DFT results

With HSE06 on r²SCAN geometries, we obtain for an O atom (bonded to 1 Ga and 3 Zn; 3.23 Å from the defect) at interstitial H (charge -1; as a hydroxyl; nearest metals Ga at 2.5 Å, Ga at 2.6 Å, Zn at 2.6 Å, Ga at 2.8 Å and Zn at 2.9 Å) in InGaZnO<sub>4</sub> (amorphous, quench rate = 270 K/ps) (remark: such values missed their lab check; a learned potential made the glass; it may ionize in a larger cell; metals trap two of the electrons, and in HSE06 such forms are almost never as stable as charge +1) an oxygen-17 quadrupolar coupling C_Q of 3.32 MHz.